L12 Pt3Sn (Pm-3m), (111) surface
functional: r²SCAN
adsorption energy of S from the exchange-correlation functional chosen for this run: -1.44 eV

CuI, doped with 10^15.1 cm⁻³ Li, grown at 200 °C with anion share 1
functional: VASP (PBEsol with hybrid band edges)
log₁₀ of the free-hole density nh in cm⁻³: 19.03
log₁₀(solubility/cm⁻³): 21.17
supersaturation in energy terms: -0.570 eV

cubic Be3LaN3 (Pm-3n)
functional: HSE
calculated Eg^dir: 3.03 eV

monoclinic Cu5BaS4 (Cm)
functional: r²SCAN
formation energy per atom: -0.69 eV/atom

+1.8% strained Os(0001) at 10000 Pa and 230 °C
functional: VASP (RPBE)
minimum energy change for swapping with a second-layer atom: 0.00 eV
O + H barrier height: 1.53 eV
barrier to reaction between OH and H: 1.01 eV
log10 of the time to clean the surface in seconds: 2.34

BAs grown at 900 °C (anion share 1) with Be at a doping level of 10^18.5 cm⁻³
functional: our DFT code (r2SCAN)
log₁₀ of the free-hole density nh in cm⁻³: 18.40
supersaturation in energy terms: -0.464 eV

orthorhombic Al2CO (Pmc2_1)
functional: HSE
calculated band-gap energy: 3.58 eV

CCH|Si1Ge2Si1|H at +0.5% strain with 4×10¹² holes per cm²
functional: our DFT code (LDA, charged gate)
Stark-effect gap shift ΔEg: -25 meV
VG: 0.913 V
t_CET: 2.17 nm